First-principles data

| compound | symmetry | system | method | work function [eV] |
|---|---|---|---|---|
| trigonal Ti2Ru3Ga intermetallic | P-3m1, #164 | (10-10) facet, slab thickness = 3.7 Å | GGA-PBEsol | 4.38 |
| hexagonal hafnium aluminum boride (Hf2AlB6) | P6/mmm, #191 | (10-10) facet, slab thickness = 4.6 Å | mBEEF | 4.36 |